First-principles data

With revPBE, we obtain for the (11-20) surface of B2PSb in P3m1 (8.7 Å film) (remark: doubtful: it includes the strain energy of another functional's geometry) a surface energy of 0.66 J/m².
Calculations on a (11-20)-oriented TaNbC<sub>2</sub> surface in P-6m2 (5.6 Å film) with PBEsol (remark: doubtful: it includes the strain energy of another functional's geometry) yield a surface energy of 2.37 J/m².
With PET-MAD-S 1.6 (machine-learned potential), we obtain for a (001)-oriented CdSe<sub>2</sub>O<sub>5</sub> surface in C2/c (5.2 Å film) a surface energy of 0.29 J/m².
With PBEsol, we obtain for the (010) surface of TaW6 in Fmmm (11.2 Å film) a surface energy of 3.47 J/m².
With MACE-MPA-0 (machine-learned potential), we obtain for a (010)-oriented CdHg<sub>2</sub>Zn<sub>3</sub>Se<sub>6</sub> surface in Cm (19.0 Å film) a surface energy of 0.15 J/m².
With r2SCAN, we obtain for a (100)-oriented WRuN surface in P4/nmm (7.1 Å film) (remark: doubtful: it includes the strain energy of another functional's geometry) a surface energy of 2.80 J/m².
With PBE, we obtain for a (010)-oriented LiInSe<sub>2</sub> surface in Pna2<sub>1</sub> (8.6 Å film) a surface energy of 0.34 J/m².
Calculations on a (100)-oriented t-HfO<sub>2</sub> surface (8.8 Å film) with PET-OMat-S (machine-learned potential) yield a surface energy of 1.47 J/m².
With PBEsol, we obtain for the (11-20) surface of CoCu in P-6m2 (3.7 Å film) a surface energy of 2.31 J/m².
Calculations on the (11-20) surface of LuSi2 in P6/mmm (8.2 Å film) with PBE yield a surface energy of 0.59 J/m².
With MACE-MPA-0 (machine-learned potential), we obtain for a (11-20)-oriented WCr<sub>2</sub>P<sub>3</sub> surface in P-6m2 (6.2 Å film) a surface energy of 2.11 J/m².
Calculations on the (11-20) surface of L11 CuNi in R-3m (5.0 Å film) with MACE-MPA-0 (machine-learned potential) yield a surface energy of 1.99 J/m².
With LDA, we obtain for a (110)-oriented Ta<sub>2</sub>N surface in I4<sub>1</sub>/amd (4.6 Å film) (remark: doubtful: it includes the strain energy of another functional's geometry) a surface energy of 3.55 J/m².
With MACE-MPA-0+D3(BJ) (machine-learned potential), we obtain for a (11-20)-oriented CdSiN<sub>2</sub> surface in R3m (4.8 Å film) a surface energy of 1.08 J/m².
With WC, we obtain for the (110) surface of Ba2ZnMoO6 in Fm-3m (5.8 Å film) (remark: doubtful: it includes the strain energy of another functional's geometry) a surface energy of 0.91 J/m².
Calculations on a (001)-oriented BaPtGe surface in P2<sub>1</sub>3 (6.8 Å film) with PET-OMAD-S (machine-learned potential) yield a surface energy of 0.88 J/m².
With revTPSS, we obtain for a (110)-oriented InN surface in F-43m (14.1 Å film) (remark: doubtful: it includes the strain energy of another functional's geometry) a surface energy of 1.39 J/m².
With vdW-DF, we obtain for the (100) surface of SrCu2Sb2 in P4/nmm (6.9 Å film) a surface energy of 0.65 J/m².
With LDA, we obtain for the (11-20) surface of alpha-NiS in P63/mmc (6.8 Å film) a surface energy of 0.75 J/m².
With LDA, we obtain for the (11-20) surface of CdHgSSe in R3m (4.2 Å film) a surface energy of 0.33 J/m².
With r2SCAN, we obtain for a (010)-oriented TaWO<sub>4</sub> surface in Cmmm (3.5 Å film) a surface energy of 1.58 J/m².
Calculations on a (010)-oriented MnP-type PdGe surface in Pnma (5.3 Å film) with PBE (remark: doubtful: it includes the strain energy of another functional's geometry) yield a surface energy of 1.11 J/m².
Calculations on the (110) surface of CrB-type YGe in Cmcm (12.0 Å film) with PBEsol (remark: doubtful: it includes the strain energy of another functional's geometry) yield a surface energy of 1.66 J/m².
With WC, we obtain for a (11-20)-oriented Cd<sub>2</sub>SeTe surface in P3m1 (4.5 Å film) (remark: doubtful: it includes the strain energy of another functional's geometry) a surface energy of 0.22 J/m².